Simulation summary

HSE06 gives three-coordinate oxygen vacancy neighboring tin and niobium in the polar HfO₂ polymorph at a relative chemical potential Δμ(O) of −2 eV a depth of the first electron of 3.42 eV, an optical depth of the first electron of 4.87 eV and a binding energy of -0.122 eV.